Within r²SCAN, Ga₅IrSc₃ (P6̄2m) is found to have a resistivity–mean free path product along the worst axis of 24.1 ×10⁻¹⁶ Ω m².

CuIr₄La₂P₃ (P4̄m2) was studied in r²SCAN, where its Cu quadrupolar coupling constant CQ (absolute value) equals 2.62 MHz and its highest Cu NQR frequency equals 1.31 MHz.